DFT results

Within DD-r2SCAN, a Pd atom occupying a Zr lattice site (Pd_Zr) in monoclinic ZrO2 (P21/c, monoclinic) (total magnetic moment 0 μB for q = 0 and 1 μB for q = -1) (remark: the host also self-traps holes; such values missed their lab check) is found to have a vertical emission energy if radiative (hole capture at charge -1) of 1.32 eV and a vertical photoionization energy (hole release from charge 0) of 3.81 eV.
The complex formed by the N self-interstitial and an interstitial H atom (N_i–H_i) in hexagonal GaN (total magnetic moment 1 μB for q = +1 and 0 μB for q = 0) was studied in r²SCAN (remark: such energies were too low in their lab check), where its vertical emission energy if radiative (electron capture at charge +1) equals 0.38 eV, its vertical photoionization energy (electron release from charge 0) equals 2.05 eV, its vertical emission energy if radiative (hole capture at charge 0) equals 0.32 eV and its vertical photoionization energy (hole release from charge +1) equals 1.98 eV.
Within HISS, a Hf atom occupying an Y lattice site (Hf_Y) in cubic Y2O3 (Y sublattice position coordinated by 6 O atoms, mean separation 2.28 Å, total spin magnetization 1 μB (charge state 0), 0 μB (charge state -1), metastable state of the -1 defect) (remark: a lower electronic state was found; the host also self-traps holes; such values missed their lab check) is found to have a vertical emission energy if radiative (hole capture at charge -1) of 5.39 eV.
The complex formed by the O self-interstitial and an interstitial H atom (O_i–H_i) in monoclinic HfO2 (P21/c, monoclinic) (total magnetization (μB): 1 for q = -2, 0 for q = -3, metastable minimum for q = -2) was studied in DD-r2SCAN (remark: one charge is never the lowest (negative U); the pair isn't bound at some charges; the host also self-traps holes; such values missed their lab check), where its vertical emission energy if radiative (hole capture at charge -3) equals 1.68 eV and its vertical photoionization energy (hole release from charge -2) equals 5.42 eV.
Within DD-r2SCAN, the complex formed by a Si monovacancy and a P atom occupying a Si lattice site (V_Si–P_Si) in 4H-SiC (hk configuration on the Si sublattice, M = 3 μB (q = 0) and 2 μB (q = -1), metastable geometry in the -1 charge state) (remark: the spin is unsure; such values missed their lab check) is found to have a vertical emission energy if radiative (electron capture at charge 0) of 1.21 eV, a vertical photoionization energy (electron release from charge -1) of 1.83 eV, a vertical emission energy if radiative (hole capture at charge -1) of 1.67 eV and a vertical photoionization energy (hole release from charge 0) of 2.29 eV.
Within HISS, the complex formed by substitutional Te and substitutional Bi (Te_Si–Bi_Si) in diamond cubic Si (Fd-3m, cubic) (total magnetic moment 1 μB for q = +2 and 0 μB for q = +1) (remark: one charge is never the lowest (negative U); it has rearranged away from the named sites; the pair isn't bound at some charges; such values missed their lab check) is found to have a vertical emission energy if radiative (electron capture at charge +2) of 0.62 eV and a vertical photoionization energy (hole release from charge +2) of 0.80 eV.
Within HISS, substitutional W (W_C) in cubic diamond (C) (total magnetic moment 1 μB for q = +1 and 2 μB for q = 0) (remark: such values missed their lab check) is found to have a vertical emission energy if radiative (electron capture at charge +1) of 4.37 eV, a vertical photoionization energy (electron release from charge 0) of 4.51 eV, a vertical emission energy if radiative (hole capture at charge 0) of 1.50 eV and a vertical photoionization energy (hole release from charge +1) of 1.65 eV.
N on O's site next to a vacancy of O in bixbyite In2O3 (Ia-3) (net spin 1 μB at charge +2 and 0 μB at charge +1, in a metastable form at charge +2) was studied in HSE (remark: one charge is never the lowest (negative U); such energies were too low in their lab check), where its vertical emission energy if radiative (electron capture at charge +2) equals 0.61 eV and its vertical photoionization energy (electron release from charge +1) equals 2.58 eV.
Within HISS, C on Si's site next to C on Si's site in β-Si3N4 (P63/m) (net spin 1 μB at charge +1 and 0 μB at charge 0, in a metastable form at charge +1) (remark: the pair isn't bound at some charges; such values missed their lab check) is found to have a vertical emission energy if radiative (electron capture at charge +1) of 4.37 eV, a vertical photoionization energy (electron release from charge 0) of 6.33 eV, a vertical emission energy if radiative (hole capture at charge 0) of 0.29 eV and a vertical photoionization energy (hole release from charge +1) of 2.25 eV.
Ni on La's site in hexagonal La2O3 (P-3m1) (net spin 2 μB at charge -1 and 1 μB at charge -2, in a metastable form at charge -2) was studied in HSE (remark: it has rearranged away from the named sites; such energies were too low in their lab check), where its vertical emission energy if radiative (electron capture at charge -1) equals 0.06 eV and its vertical photoionization energy (electron release from charge -2) equals 3.07 eV.
An Au atom occupying a Ti lattice site (Au_Ti) in rutile TiO2 (net moment 1 μB in the 0 state and 0 μB in the -1 state, metastable atomic configuration in the 0 and -1 states) was studied in DD-r2SCAN (remark: one charge is never the lowest (negative U); depends on the cell's size; the host also self-traps holes; a lower state was found; such values missed their lab check), where its vertical emission energy if radiative (hole capture at charge -1) equals 0.51 eV and its vertical photoionization energy (hole release from charge 0) equals 2.59 eV.
Within r²SCAN, Rh on In's site in zinc-blende InP (F-43m) (net spin 1 μB at charge +1 and 2 μB at charge 0) (remark: the spin is unsure; such energies were too low in their lab check) is found to have a vertical emission energy if radiative (electron capture at charge +1) of 0.47 eV, a vertical photoionization energy (electron release from charge 0) of 0.75 eV, a vertical emission energy if radiative (hole capture at charge 0) of 0.28 eV and a vertical photoionization energy (hole release from charge +1) of 0.56 eV.